Computed values

## Cu2O(100) with 5.6 bridging OH per nm² (a model of copper's native oxide), HfCl4 adsorbed on a full inhibitor layer of acetic acid (bound by AcOH + OH* → C2H3O2* + H2O; 5.6 per nm²), less one molecule per cell,, 1.43 nm² cell, gas at 10 Pa
transition-state theory on r²SCAN+rVV10 results
remark: not checked against measurements; with estimated vibrations
log₁₀ of the equilibrium fractional surface coverage of the undissociated molecule at 250 °C, reactions excluded: 0.0